{"compound": "NbC", "space_group": "Fm3̄m, cubic", "system": "using the HfC cell parameters", "method": "DFT (PBEsol)", "calculated bandgap energy [eV]": 0.00, "lab value": "unstrained NbC (NaCl type, Fm-3m): band gap = 0 eV (a metal, no gap)"}
{"compound": "YSc₃InN₅", "space_group": "Imm2, orthorhombic", "method": "DFT (PBEsol)", "calculated bandgap energy [eV]": 0.59}
{"compound": "ordered In₀.₅Ga₀.₂₅Al₀.₂₅N", "space_group": "Ama2, orthorhombic", "method": "DFT (PBE)", "calculated bandgap energy [eV]": 0.72}
{"compound": "PbSi₃C₄", "space_group": "P3m1, trigonal", "system": "[112̄0] axis strained uniaxially by -0.75%", "method": "GLLB-SC", "calculated bandgap energy [eV]": 0.67}